PBEsol run on hydroxylated (101) face of α-cristobalite SiO₂ with 4.9 OH nm⁻² present as single silanols, band of the antisymmetric Si-O stretch of O bonded to two Si (one mode per cell) at the reacting site before the step O-SiMe3* + SiCl4 → O-SiCl3* + SiMe3Cl (earlier: SiMe3(NMe2) binds at O-H and loses NMe2 as HNMe2), computational cell 1.6 nm² in area (remark: not checked against measurements) finished: absolute IR intensity A per cell (E-field perpendicular to the surface) = 350 km/mol